At the transition-state theory on PBEsol with r2SCAN+rVV10's prefactor level, a single Cu adatom on 0.25 ML I/Cu(111) (remark: not checked against measurements; the added element's arrangement is assumed) shows a rate per path of hopping in the easiest direction (25 °C) of 2.1e+10 s⁻¹ and a rate per path of hopping in the easiest direction (100 °C) of 5.3e+10 s⁻¹.

At the transition-state theory on PBEsol level, a single Ru adatom on one layer of pseudomorphic Co on Ru(0001) (remark: not checked against measurements; the adatom is metastable, as it's lower once it enters or rearranges the surface; a lower route may have been missed; it's partly embedded in the top layer; functionals disagree on its spin; the added element's arrangement is assumed) shows a rate per path of hopping in the easiest direction (25 °C) of 8400 s⁻¹, a rate per path of hopping in the easiest direction (100 °C) of 500000 s⁻¹, a rate per path of hopping in the easiest direction (250 °C) of 5.4e+07 s⁻¹ and a rate per path of hopping in the easiest direction (400 °C) of 7.1e+08 s⁻¹.

At the transition-state theory on PBEsol with r2SCAN+rVV10's prefactor level, an individual Mo adatom on a one-atom-thick Ag overlayer lattice-matched to its Mo(110) substrate (remark: not checked against measurements; the clean slab's structure differs between functionals; the added element's arrangement is assumed) shows a rate per path of hopping in the easiest direction (25 °C) of 5.5e+07 s⁻¹, a rate per path of hopping in the easiest direction (100 °C) of 4.4e+08 s⁻¹, a rate per path of hopping in the easiest direction (250 °C) of 4.7e+09 s⁻¹ and a rate per path of hopping in the easiest direction (400 °C) of 1.7e+10 s⁻¹.

According to transition-state theory on PBEsol with r2SCAN+rVV10's prefactor, the Mo monomer on W(110) with a quarter of the first-layer atoms replaced by Ru (remark: not checked against measurements; the added element's arrangement is assumed) has a rate per path of hopping in the easiest direction (25 °C) of 2.7e-06 s⁻¹, a rate per path of hopping in the easiest direction (100 °C) of 0.011 s⁻¹, a rate per path of hopping in the easiest direction (250 °C) of 150 s⁻¹ and a rate per path of hopping in the easiest direction (400 °C) of 28000 s⁻¹.